With r²SCAN+rVV10, we obtain for the reaction O-Hf(NEt2)3* + H2O → O-Hf(NEt2)2(OH)* + HNEt2 (co-reactant's ligand exchange; following O-H* + Hf(NEt2)4 → O-Hf(NEt2)3* + HNEt2; the grafted Hf is bonded to one O and one OH of the surface) on α-cristobalite SiO2(101) with 4.9 Q3 silanols (single Si-OH) per nm² (periodic surface cell, 1.63 nm²) (remark: this method missed its lab check on barriers; a barrierless path may exist; a lower path may exist) an activation barrier (from the adsorbed state) of 0.59 eV, a transition-state energy (relative to the separated reactants) of -0.25 eV, a reverse barrier (from the adsorbed products) of 0.64 eV and an overall barrier (largest rise from any state to a later one, desorption included) of 0.73 eV.
With transition-state theory on HSE06-D3(BJ)//r²SCAN+rVV10 with a CCSD(T) cluster correction, we obtain for the etch step (*Si)(*SiH)2SiH + H2O(g) + H2O(g) → (*Si)(*SiH)2Si(OH) + H2(g) + H2O(g) (H2O replacing H, with a second H2O as the proton's relay) on Si(110), with one H on each top Si atom (1.25 nm² cell) (remark: r2SCAN+rVV10 missed its lab check on barriers) a log10 of the rate constant of crossing the barrier in s⁻¹ (from the adsorbed state, 25 °C) of -18.4, a log10 of the rate constant of crossing the barrier in s⁻¹ (from the adsorbed state, 250 °C) of -6.8 and a log10 of the rate constant of crossing the barrier in s⁻¹ (from the adsorbed state, 600 °C) of -0.7.
With ωB97M-V//r²SCAN+rVV10, we obtain for the reaction N-H* + Hf(NMe2)4 → N-Hf(NMe2)3* + HNMe2 (Hf(NMe2)4 = tetrakis(dimethylamido)hafnium) at a full inhibitor layer of butanoic acid (bound by nPrCOOH + NH2* → C4H7O2* + NH3; 4.3 per nm²), less one molecule per cell, on amorphous Si3N4 with surface densities of 4.3 NH2 and 4.3 NH per nm² (simulation cell cross-section 1.16 nm²) (remark: not checked against measurements; an unconfirmed saddle; its edge-sharing tetrahedra may be unusually reactive; one patch of a glass that a learned potential made; the slab has a lower form) a transition-state energy (relative to the separated reactants) of 0.95 eV, an activation barrier (from the adsorbed state) of 1.78 eV and a shift of the transition-state energy by the inhibitor (inhibited less uninhibited surface, each at its best site) of 1.94 eV.
With r²SCAN on HSE06 geometries, we obtain for the vacancy–copper complex (V_Zn–Cu_Zn) in B4 zinc monoxide (charge -2, spin 1/2, about Cs symmetry, nucleus: Cu with 4 O at 1.82 to 2.08 Å, part of the defect and with the most spin) (remark: transition-metal guests' couplings missed their lab check; the orbital term is left out, and may be large) an axial ⁶³Cu hyperfine coupling b (A∥ = a + 2b) of 246 MHz.
With rev-vdW-DF2//r²SCAN+rVV10, we obtain for the reaction Hf* + 4 F* + 3 NH3(g) → Hf vacancy + HfF(NH2)3(g) + 3 HF(g) at a top Hf atom (originally bonded to already come out onto the surface, 6.3 Å from its site, and has 6 F) on HfO2(-111) (monoclinic, fluorinated surface, 18.3 F/nm²) (1.31 nm² supercell with the surface rebuilt) (remark: r2SCAN+rVV10 missed its lab check on which materials etch; the surface has many rebuilt forms, and lower ones may exist; the surface is metastable, as it has a lower form) an overall reaction energy per atom removed of 5.79 eV.
With rev-vdW-DF2, we obtain for the reaction Ru(EtCp)(dmpd)* → Ru(CH3C(CH)CHC(CH2)CH3)(EtCp)* + H* on Ru(0001) (dmpd: 2,4-dimethylpentadienyl) (remark: this method missed its lab check; an adsorbed state has a lower form, perhaps behind a barrier) an activation barrier from the adsorbed reactant of 0.38 eV.
With RPBE, we obtain for Cl at the Σ11 (332)[1-10] symmetric tilt grain boundary in bcc Mo (one solute atom per 0.93 nm²) (remark: only its sign in r2SCAN was checked against measurements) a Rice-Wang change in the work of separation per solute atom (negative if embrittling) (solute at its most stable site on either fracture surface) of -4.75 eV.
Calculations on the reaction Al(C2H5)2* + TaI5* → Al(C2H5)2I* + TaI4* on Al-terminated Al3Ta(110) with harmonic transition-state theory on rev-vdW-DF2 (remark: this method missed its lab check on barriers; a lower minimum lies just before the saddle; further bonds break past the saddle) yield a log10 of the forward rate constant in s⁻¹ (200 °C, per site at unit coverages) of 13.0, a log10 of the forward rate constant in s⁻¹ (300 °C, per site at unit coverages) of 13.1 and a log10 of the forward rate constant in s⁻¹ (400 °C, per site at unit coverages) of 13.1.
Calculations on an O-O dimer formed by self-trapped holes (peroxide, defect charge +2) in an amorphous oxide with cation ratio In:Ga:Zn = 1:3:6 (Fermi level at the conduction band minimum, against the perfect film) with HISS (remark: a learned potential made the glass; not checked against measurements, and a related check on crystals missed) yield a standard deviation over sites at the top of the valence band of the formation energy (charge +2) of 0.59 eV.
Calculations on the Si-for-C substitution in the near-interface region of the SiO2/4H-SiC(11-20) stack (3.7 Å into the 4H-SiC from interface 2, at a site bonded to 4 Si, Fermi level at the VBM of 4H-SiC, against Si and graphite) with HISS (remark: one site in one model; not checked against measurements) yield a formation energy (charge 0) of 4.08 eV.
Calculations on an O atom (neighbours Ga at 1.82 Å (which has 4 O), Zn at 1.99 Å (4 O), In at 2.10 Å (5 O)) in amorphous InGaZnO4 of low density (5.53 g/cm³) (defect-free, quenched sample 2, 1 eV broadening, energy scale calibrated to ZnO's measured peak) with LAK with a full core hole on r²SCAN geometries (remark: not checked against measurements; a learned potential made the glass) yield a peak cross-section of the O K-edge absorption (1st of 4 peaks) of 1.02 Mb, a peak cross-section of the O K-edge absorption (2nd of 4 peaks) of 0.80 Mb, a peak cross-section of the O K-edge absorption (3rd of 4 peaks) of 0.70 Mb and a peak cross-section of the O K-edge absorption (4th of 4 peaks) of 0.48 Mb.
Calculations on an In atom (neighbours O at 2.09, 2.10, 2.11, 2.28 and 2.36 Å; nearest metal Ga at 2.81 Å; 2.66 Å from the defect) at interstitial H (charge +1; as a hydroxyl; nearest metals In at 2.7 Å, In at 2.7 Å, Ga at 2.8 Å, In at 2.8 Å and In at 2.9 Å) in amorphous indium gallium oxide with an atomic In:Ga ratio of 1:1 with LAK ΔSCF on r²SCAN geometries (remark: not checked against measurements; a learned potential made the glass; includes a lasting rearrangement of the glass; without the cell's charged background, about 0.2 eV higher per unit of positive charge) yield a core-level In 3d binding-energy shift (relative to its element's mean in the defect-free film) of 0.44 eV.
Calculations on an In atom (bonded to 6 O; 2.72 Å from the defect) at interstitial H (charge +1; as a hydroxyl; nearest metals Ga at 2.4 Å, Zn at 2.7 Å, In at 2.7 Å, Ga at 2.8 Å and In at 3.0 Å) in amorphous In-Ga-Zn oxide (In:Ga:Zn = 1:2:1) with LAK on r²SCAN geometries (remark: such values missed their lab check, which had only other elements; a learned potential made the glass) yield a quadrupole coupling C_Q of ¹¹⁵In of 233 MHz.
With RPBE, we obtain for F_i at the Σ3 (112)[1-10] STGB in CsCl-type RuAl (Γ = 1/0.87 atoms/nm²) (remark: not checked against measurements) a segregation energy from an interstitial site in bulk RuAl (negative if bound) (most stable site) of -1.28 eV.
With optB88-vdW//rev-vdW-DF2, we obtain for the reaction SiHCl* → SiCl* + H* on Si-terminated NbSi2(10-12) (remark: the same calculation in rev-vdW-DF2 missed its lab check) an activation barrier from the adsorbed reactant of 0.06 eV.
Calculations on tetrakis(dimethylamido)zirconium adsorbed on a full inhibitor layer of bis(dimethylamino)dimethylsilane (bound by SiMe2(NMe2)2 + H* → SiC4H12N* + C2H7N; 2.3 per nm²) on hydroxylated ZrO2(-111) in the monoclinic phase, with 4.5 bridging OH/nm² (A = 1.33 nm², P = 10 Pa) with transition-state theory on r²SCAN+rVV10 (remark: not checked against measurements; the reference layer relaxed to a lower form; with estimated vibrations) yield a log10 of the equilibrium fractional coverage by the intact molecule, ignoring reactions (250 °C) of -9.9.
Calculations on c-CH(SiCl)CHCHCHCH on NiSi(111) with mixed Ni/Si termination with rev-vdW-DF2 yield a longest C-C bond length within the adsorbate of 1.55 Å.
Calculations on hexagonal CaZn5 (No. 191) with TASK (remark: not checked against measurements) yield a Fermi surface area summed over both spins of 25.0 Å⁻², a mean Fermi velocity of 10.5 ×10⁵ m/s and a density of states at the Fermi level of 0.279 states/(eV atom).
With DFT-r2SCAN, we obtain for WCoB (Pnma) (r2SCAN structure, axes b < a < c) a mean Fermi velocity of 2.94 ×10⁵ m/s.
Calculations on an ordered monolayer of the sulfonic acid C6H6O3S (R-SO3H → RSO3* + H*, R = phenyl, H* on a surface anion) on clean (111) facet of Cu2O (Γ = 3.23 molecules nm⁻², 1/cell) with rev-vdW-DF2 (remark: this kind of calculation missed its lab check; such tilts were far too large; a non-stoichiometric surface may be more stable; includes a rearrangement of the surface) yield a tilt of the tails from the surface normal of 36 degrees.
Calculations on a-In-Zn-O (In:Zn = 1:1) containing an H_i defect (model 2 (162 atoms/cell)) with DD-PBE0 (remark: a learned potential made the glass; the activation energy is too high, to judge by measurements) yield a long-range migration barrier from the deepest site (charge +1) of 1.23 eV.
With RPBE ΔSCF on r²SCAN+rVV10 geometries, we obtain for a surface Co atom (bonded to 9 Co, and to Cl of the adsorbate; 0.1 Å above the adsorbate-free surface's top heavy atom; one of 6 alike) beside reacted Cl2 (split into 2 × Cl (on Co)) on bare Co(0001) (coverage 1.19 per nm²) (remark: its calibration, in a metal, may not carry over; other products may be lower; about the mean of a spin-split line) a core-level Co 2p3/2 binding energy (from the Fermi level, calibrated to one measured line) of 778.09 eV.
Calculations on an O atom (bonded to 1 Ga and 2 Zn; to 1 In, 1 Ga and 2 Zn without the defect; 3.75 Å from the defect) at an O vacancy holding one H (charge -1; as H on metal; the missing O was bonded to 2 In and 2 Zn; nearest metals Zn at 2.0 Å, Zn at 2.1 Å, In at 2.1 Å, In at 2.3 Å and In at 3.7 Å) in a-In–Ga–Zn–O with cation ratio In:Ga:Zn = 5:1:6 with DFT-r2SCAN (remark: not checked against measurements; a learned potential made the glass; metals trap two of the electrons, and in HSE06 such forms are almost never as stable as charge +1; includes a lasting rearrangement of the glass; without the cell's charged background, about 0.2 eV higher per unit of positive charge; with the core hole its sign may differ) yield an initial-state O 1s binding-energy shift (relative to its element's mean in the defect-free film) of -0.04 eV and an initial-state O 1s binding-energy shift (relative to the same atom without the defect) of -0.35 eV.
Calculations on H_O (one H on an O site) in amorphous In-Ga-Zn oxide with In:Ga:Zn = 4:1:1 (charge -1, H coordinated by 2 In (1.85 Å, 1.97 Å), nearest-neighbour O of H at 2.46 Å) with DFT-r2SCAN (remark: a learned potential made the glass; this method's wavenumbers just missed their lab check) yield a highest harmonic wavenumber of H of 1529 cm-1 and a Bader charge of H of -0.46 e.